When an ultrathin sheet of Nb$_{3}$SnSe$_{2}$S$_{6}$ (+1.5% biaxial strain in its plane) is calculated with GGA-PBE, the work function Φ is 5.46 eV.

When Pb2SSe (space group R-3m) is calculated with PW91, the average volume per atom is 28.9 A^3/atom.

We ran LDA on AlCu (space group P4/nmm, tetragonal) and found that its D(E) averaged from about 0.2 eV below to about 0.2 eV above E$_{F}$ is 0.243 states/eV per atom and its average Fermi velocity is 8.833 10⁵ m/s.

When Ga$_{3}$BP$_{4}$ (space group R3m, rhombohedral) is calculated with GGA-PBEsol, the average volume per atom is 17.9 A^3/atom.